Computed values

Within PBEsol on r2SCAN geometries, Re diffusion via vacancies in tetragonal Al3Ru2 (I4/mmm, No. 139) (on Ru's site, paired with a vacancy of Ru, rich limits set by the pure elements or spontaneous vacancies, ignoring other compounds) (remark: the same calculation in r2SCAN missed its lab check; diffusion in real samples may be far faster) is found to have an activation energy of diffusion with equilibrium vacancies (Ru-rich) of 5.18 eV and an activation energy of diffusion with equilibrium vacancies (Al-rich) of 3.50 eV.